crystal & space group & method & result \\
\hline
Cd1 Fe1 O8 Pa2 & I-4 & r2SCAN & absolute value of the spin moment μ_S at the Fe site (SOC included) 3.00 Bohr magnetons \\
Ce1 K2 O15 Si6 & C2/c & r2SCAN & formation enthalpy -3.02 eV atom⁻¹ \\
Cs3LiPa3Se8 & R-3m & r2SCAN+rVV10 & volume magnetization μ_0M 0.068 T \\
Ag2Hf3OF12 & R-3m & HSE06 & calculated band gap 5.11 eV \\